Ir(111) surface with a 1/4 ML (2×2) oxygen overlayer in fcc hollow sites, Cl atom (bonded to Cl) of intact adsorbed Cl2, surface coverage 0.98 nm⁻² by PBEsol ΔSCF on r2SCAN+rVV10 geometries (remark: not checked against measurements; at best metastable, as a reacted form is lower) => core-level Cl 2p3/2 binding-energy shift (relative to Cl bonded to Cl in gaseous Cl2, after adding the adsorbate-free surface's work function) -5.99 eV
aqueous-phase [Fe(C6H4N3)(H2O)5]+, octahedral, quintet, ligand bound by 1 ring N; ligand, in any protonation state: benzotriazole by B3LYP-D4/C-PCM with no outer waters => highest harmonic wavenumber 3832 cm-1
alpha-Al2O3 (R-3c), C on Al's site next to Hf on Al's site, charge +2, C3 symmetry, local vibrational mode: the highest of 2, 2-fold degenerate by r²SCAN => share of the mode's kinetic energy (on the defect's C) 0.75, share of the mode's kinetic energy (on an O 1.30 Å from the defect's C, the highest in share of 3 such) 0.08, share of the mode's kinetic energy (on an O 1.30 Å from the defect's C, the 2nd highest in share of 3 such) 0.07, share of the mode's kinetic energy (on an O 1.30 Å from the defect's C, the 3rd highest in share of 3 such) 0.07
substitutional S on one Si site 4.4 Å below the Si-terminated C54-TiSi2(111) surface, lattice constants ordered a < b < c by RPBE on rescaled rev-vdW-DF2 geometries (remark: the same calculation in rev-vdW-DF2 missed its lab check on pure metals; the clean surface is partly reconstructed) => substitution energy (S taken from gaseous H2S minus H2, Si returned to solid Si) 0.59 eV
AlMe3 adsorbed on bare Ti(0001), associative (non-dissociative) adsorption at 0.84 nm⁻² by r2SCAN+rVV10 (remark: this method missed its lab check; the slab's magnetism is unchecked; the slab's magnetism is probably much exaggerated; counts from the monomer, though the vapour can be largely dimers; at best metastable, as a reacted form is lower in r2SCAN+rVV10) => adsorption energy (negative if bound) -2.37 eV
SiO2 on Si0.5Ge0.5(001) strained to Si, model's only Si atom bonded to one Ge, one H, one O and one Si in the Si0.5Ge0.5 in a stack by PBEsol on HSE06 geometries (remark: atoms' shifts narrowly missed their lab check; one small model of the interface; the alloy is an ordered stand-in; the frozen core made Si's shifts 12% too large in test molecules) => initial-state Si 2p binding-energy shift (relative to the mean line inside the Si0.5Ge0.5) 0.19 eV
sulfur replacing aluminum at a Σ9 (221)/[1-10] symmetrical tilt grain boundary in RuAl with the CsCl structure, solute coverage of 3.75 nm⁻² by r2SCAN + Landauer transport (remark: this method missed its lab check on pure metals' clean boundaries; the solute changed the boundary's structure; may not be converged) => specific resistance added to the clean boundary's 0.378 fΩ m², specific resistance 1.23 fΩ m², mean electron reflection probability 62.9 %, Landauer conductance per area 0.5117 ×10¹⁵ S/m²
Be-doped wurtzite ZnO with Be on 25% of cation sites, 0 GPa, Zn36Be12O48 quasirandom supercell, single configuration by LDA (remark: not checked against measurements) => static permittivity perpendicular to c (at fixed strain) 8.70, static permittivity along c (at fixed strain) 9.68
alpha-quartz SiO2, Pt atom occupying a Si lattice site, ground-state configuration in each charge state by HSE06 (remark: a doubtful state; the supercell may bias an open shell's anisotropy; depends on the cell's size; not checked against measurements) => slope of the formation energy with tensile biaxial strain in the (001) plane (charge -1, Fermi level at the valence band top) -102 meV/%, slope of the formation energy with tensile strain under uniaxial stress along [100] (charge -1, Fermi level at the valence band top, minimum over orientations) -83 meV/%, slope of the formation energy with tensile strain under uniaxial stress along [100] (charge -1, Fermi level at the valence band top, maximum over orientations) 17 meV/%
W5Si3 (I4/mcm), off-center N on Si's site, the 8h Si site by r2SCAN + defect scattering theory (remark: not checked against measurements; spin-orbit coupling would change it; another form has nearly the same energy) => residual resistivity in the dilute limit (averaged over directions) 50.7 μΩ cm per at.%, residual resistivity in the dilute limit (along a) 48.8 μΩ cm per at.%, residual resistivity in the dilute limit (along c) 54.4 μΩ cm per at.%
gas-phase reaction AlHBr⁻ → AlBr + H⁻ by ωB97M-V//ωB97X-D3(BJ) (remark: not checked against measurements) => dissociation energy at 0 K 2.36 eV
gaseous In(NH2)2, name: diamidoindium by ωB97M-V//ωB97X-D3(BJ) (remark: not checked against measurements) => vertical ionization energy 7.71 eV, adiabatic ionization energy 6.63 eV, vertical electron affinity 1.37 eV, adiabatic electron affinity 1.81 eV, anion vertical detachment energy 2.09 eV